Calculated properties

HSE06 ΔSCF gives an Al atom (bonded to 4 O at 1.78 to 1.86 Å; 1.7 Å from the defect's centre; 3.0 Å into the amorphous Al2O3 from the interface) at an O vacancy (charge +2; 1.9 Å into the amorphous Al2O3 from the interface) in a stack of a-Al₂O₃/β-Ga₂O₃(2̄01) (remark: atoms' shifts narrowly missed their lab check; one small model of the interface; the glass has partly ordered; the frozen core made Al's shifts 12% off in test molecules) a defect-induced shift in the Al 2p binding energy of the same atom of 1.07 eV.

HISS gives a Si dangling bond (backed by three Si, a centre of the Pb family) near the interface of SiO₂ on Si₀.₇₅Ge₀.₂₅(110) pseudomorphic to Si (0.9 Å into the Si0.75Ge0.25 from interface 1, total charge +1, reaction: Si-H → bare Si + H in a nearby bond) (remark: one path at one site in one model; the same calculation in HSE06 missed its lab check) a barrier height for the reverse reaction of 0.89 eV.

optB88-vdW//rev-vdW-DF2 gives the reaction NiCp(NO)* → Ni(cyclo[CCHCHCHCH])(NO)* + H* on Si-terminated NiSi2(111) precovered with 5.2 I per nm² (supercell area of 1.15 nm²) (remark: the same calculation in rev-vdW-DF2 missed its lab check on clean surfaces' barriers; it binds differently on the clean surface) a coverage-induced shift of the transition-state energy from its clean-surface value, both relative to the gas phase of 0.91 eV.

RPBE//rev-vdW-DF2 predicts that the transfer of one hydrogen atom from CH₃CH₂OH* to the surface, leaving CH₃CH₂O*, on Ir(111) initially covered with 1.9 EtCp groups/nm² (supercell area of 1.61 nm²) (remark: not checked against measurements) has an energy change of the surface reaction, each species adsorbed on its own of 0.38 eV.